Computed values

* La2Au6Zn [P-3m1]: r²SCAN real part of the relative permittivity at 633 nm -11, dielectric loss factor ε″ at 633 nm wavelength 17
* C12H36Br2P4Tc [I-42m]: r2SCAN+rVV10 magnetization 0.022 T
* GaBr2 [Pnna]: r2SCAN+rVV10 conduction-band density-of-states effective mass 0.67 m_0, 300 K effective density of conduction-band states N_C 1.4e+19 cm^-3, energy difference between the first and second conduction bands 0.13 eV, effective hole mass 2.8 m_0, m*_DOS,h 4.6 m_0, effective density of states in the valence band at 300 K 2.5e+20 cm^-3
* Ga2NiLa [R-3m]: r²SCAN mean atomic volume 20 Å³ per atom
* Pd2La2Ge [C2/c]: r²SCAN absolute value of eQV_zz/h at the palladium nucleus 355 MHz, highest nuclear quadrupole resonance frequency of palladium 106 MHz, V_zz at the Ge nucleus 4.64 ×10²¹ V/m², Ge-site field-gradient asymmetry parameter 0.14, absolute value of eQV_zz/h at the germanium nucleus 22.0 MHz, highest nuclear quadrupole resonance frequency of germanium 3.66 MHz
* Sr4As2N [I4/mmm]: r2SCAN+rVV10 avg. Bader vol. (Sr) 20.1 Å^3, avg. Bader vol. (As) 48.1 Å^3, avg. Bader vol. (N) 18.0 Å^3
* CaYS2 [P63/mmc]: r²SCAN reflectivity at 450 nm 7 %, reflectivity at 550 nm 17 %, reflectivity at 633 nm 28 %, reflectivity at 650 nm 29 %
* Cs3RbSe2O6 [P-3m1]: r2SCAN+rVV10 V_zz at the Rb nucleus -1.16 ×10²¹ V/m², Rb-site field-gradient asymmetry parameter 0.00, absolute value of eQV_zz/h at the rubidium nucleus 3.76 MHz, highest nuclear quadrupole resonance frequency of rubidium 1.88 MHz, V_zz at the Se nucleus -32.2 ×10²¹ V/m², Se-site field-gradient asymmetry parameter 0.00